Task: estimate the PBEsol result for CePtSi (I41md, no. 109).
Answer: lattice constant a 4.071 Å and lattice constant c 14.64 Å
As measured, it has a = 4.202, c = 14.484 Å (LaPtSi type).

Q: What does r2SCAN give for Al substituting for Ge (site 6 of 7) in Sn8Ge7Si (P1) (1 in 14)?
A: The lattice constant a is 4.294 Å, the lattice constant b is 7.484 Å, the lattice constant c is 14.89 Å, the mean distance from the doped site to its 4 nearest neighbours is 2.556 Å and the change in volume per atom is -0.198 %.

Q: What does r2SCAN give for Na incorporated on the Lu sublattice in M'-lutetium tantalate (sublattice concentration 1/4)?
A: The lattice constant a is 5.066 Å, the lattice constant b is 5.432 Å, the lattice constant c is 5.325 Å, the mean distance from the doped site to its 8 nearest neighbours is 2.482 Å and the change in volume per atom is 1.417 %.

Q: What does r2SCAN give for YPtAu2 (I-4m2, no. 119)?
A: The lattice constant a is 4.153 Å and the lattice constant c is 8.668 Å.

Q: What does r2SCAN give for MgLaPtGe2 (I-4m2)?
A: The lattice constant a is 4.253 Å and the lattice constant c is 11.08 Å.

Q: What does r2SCAN give for Sc incorporated on the Ba sublattice in LiBaP (P-6m2, no. 187) (sublattice concentration 1/8)?
A: The lattice constant a is 4.360 Å, the lattice constant c is 4.415 Å, the mean distance from the doped site to its 12 nearest neighbours is 3.220 Å and the change in volume per atom is -4.729 %.

Task: estimate the r2SCAN result for Au substituting for Ge in pyrite-type GeN2 (Pa-3) (1 in 8).
Answer: lattice constant a 4.738 Å, mean distance from the doped site to its 6 nearest neighbours 2.135 Å and change in volume per atom 3.564 %

Task: estimate the r2SCAN result for Ni incorporated on the Fe sublattice in ScCoFeGe2 (I-4m2, no. 119) (sublattice concentration 1/5).
Answer: lattice constant a 3.861 Å, lattice constant c 9.830 Å, mean distance from the doped site to its 4 nearest neighbours 2.320 Å and change in volume per atom -0.091 %

Q: What does PBEsol give for Ta at a substitutional site in bcc iron (Ta doping level: 12.5%)?
A: The lattice constant a is 2.859 Å, the mean distance from the doped site to its 8 nearest neighbours is 2.476 Å and the change in volume per atom is 7.889 %.

Q: What does r2SCAN give for Bi substituting for Ta in A15 Ta3Au (Pm-3n) (1 in 24)?
A: The lattice constant a is 5.234 Å, the mean distance from the doped site to its 14 nearest neighbours is 3.104 Å and the change in volume per atom is 1.348 %.

Task: estimate the PBEsol result for P incorporated on the C sublattice (next to 1 H) in ZnC4H2O4 (C2/c, no. 15) (sublattice concentration 1/16).
Answer: lattice constant a 7.090 Å, lattice constant b 6.629 Å, lattice constant c 13.57 Å, mean distance from the doped site to its nearest neighbour 1.423 Å and change in volume per atom 1.474 %

Task: estimate the r2SCAN result for La5As4Bi (I4/mmm, no. 139).
Answer: lattice constant a 4.458 Å, lattice constant c 31.43 Å, density 6.395 g/cm³, mean distance to the nearest neighbour 3.084 Å and shortest distance between two atoms 3.040 Å

Task: estimate the PBEsol result for WFeIr6 (P4/mmm, no. 123).
Answer: lattice constant a 5.401 Å and lattice constant c 3.820 Å

Task: estimate the PBEsol result for CoPt5Ni4 (P4/mmm).
Answer: lattice constant a 2.675 Å, lattice constant c 17.99 Å, density 16.37 g/cm³, mean distance to the nearest neighbour 2.606 Å and shortest distance between two atoms 2.603 Å

Task: estimate the r2SCAN result for MnNi6Zn (P4/mmm, no. 123).
Answer: lattice constant a 5.021 Å and lattice constant c 3.515 Å

Task: estimate the r2SCAN result for In incorporated on the Al sublattice in AlBP2 (Pmn21, no. 31) (sublattice concentration 1/8).
Answer: lattice constant a 3.485 Å, lattice constant b 6.368 Å, lattice constant c 5.762 Å, mean distance from the doped site to its 4 nearest neighbours 2.459 Å and change in volume per atom 1.429 %